## BiPtTe(1 0 0) surface (space group P213, no. 198)
r2SCAN results
surface energy: 0.42 J m-2